{"formula": "BaAu2Sn2", "sg": "P4/nmm", "xc": "a learned potential, harmonic, on a structure that the potential relaxed and DFT didn't", "lowest zone-center optical phonon frequency (MLIP, imaginary shown as negative) [1/cm]": -15, "highest zone-centre mode wavenumber from an ML force field neglecting LO/TO splitting [1/cm]": 162, "minimum phonon frequency over cell-doubling q-points with a machine-learned interatomic potential (negative values denote imaginary frequencies) [1/cm]": -20, "frequency of the most unstable phonon mode with a machine-learned interatomic potential (negative, or 0 if all modes are stable) [1/cm]": -20, "phonon ω_max (MLIP) [1/cm]": 167}
{"formula": "PbW2O8", "sg": "P2/c", "xc": "a learned potential, harmonic, on a structure that the potential relaxed and DFT didn't", "lowest zone-center optical phonon frequency (MLIP, imaginary shown as negative) [1/cm]": 66, "highest zone-centre mode wavenumber from an ML force field neglecting LO/TO splitting [1/cm]": 944, "minimum phonon frequency over cell-doubling q-points with a machine-learned interatomic potential (negative values denote imaginary frequencies) [1/cm]": 37, "frequency of the most unstable phonon mode with a machine-learned interatomic potential (negative, or 0 if all modes are stable) [1/cm]": 0, "phonon ω_max (MLIP) [1/cm]": 973, "mean phonon frequency ⟨ω⟩ (MLIP) [1/cm]": 395}
{"formula": "SrP", "sg": "P-62m", "xc": "a learned potential, harmonic, on a structure that the potential relaxed and DFT didn't", "lowest zone-center optical phonon frequency (MLIP, imaginary shown as negative) [1/cm]": 108, "highest zone-centre mode wavenumber from an ML force field neglecting LO/TO splitting [1/cm]": 425, "minimum phonon frequency over cell-doubling q-points with a machine-learned interatomic potential (negative values denote imaginary frequencies) [1/cm]": 68, "frequency of the most unstable phonon mode with a machine-learned interatomic potential (negative, or 0 if all modes are stable) [1/cm]": 0, "phonon ω_max (MLIP) [1/cm]": 428, "mean phonon frequency ⟨ω⟩ (MLIP) [1/cm]": 177}
{"formula": "BaCo2N2", "sg": "I4/mcm", "xc": "a learned potential, harmonic, on a structure that the potential relaxed and DFT didn't", "lowest zone-center optical phonon frequency (MLIP, imaginary shown as negative) [1/cm]": 67, "highest zone-centre mode wavenumber from an ML force field neglecting LO/TO splitting [1/cm]": 906, "minimum phonon frequency over cell-doubling q-points with a machine-learned interatomic potential (negative values denote imaginary frequencies) [1/cm]": 37, "frequency of the most unstable phonon mode with a machine-learned interatomic potential (negative, or 0 if all modes are stable) [1/cm]": 0, "phonon ω_max (MLIP) [1/cm]": 906, "mean phonon frequency ⟨ω⟩ (MLIP) [1/cm]": 319}